When SnO2 (P42/mnm) is measured, the band gap is 3.6 eV (n-type). r2SCAN0 gives tetragonal rutile SnO₂ a computed energy band gap of 4.1 eV. HSE12 gives ordered InAs₀.₅P₀.₅ (P4/mmm, tetragonal) (superlattice with a 1 + 1 repeat) a computed energy band gap of 0.0 eV.